Calculated properties

Calculations on the gas-phase reaction Fe(thd)2 → Fe(thd) + thd (thd: 2,2,6,6-tetramethyl-3,5-heptanedionato) with PBE0-D3(BJ) yield a length of the Fe-O bond to the dissociating ligand before dissociation of 1.946 Å, a total Wiberg-Mayer bond order to the leaving ligand of 0.64, a Q_Bader(L), L = leaving ligand, reactant geometry of -0.76 e and an electronic bond dissociation energy without fragment relaxation of 532 kJ mol⁻¹. Calculations on the gas-phase reaction Fe(OAc)3 → Fe(OAc)2 + OAc with PBE0-D3(BJ) yield a length of the Fe-O bond to the dissociating ligand before dissociation of 2.041 Å, a total Wiberg-Mayer bond order to the leaving ligand of 0.62, a Q_Bader(L), L = leaving ligand, reactant geometry of -0.64 e and an electronic bond dissociation energy without fragment relaxation of 335 kJ mol⁻¹.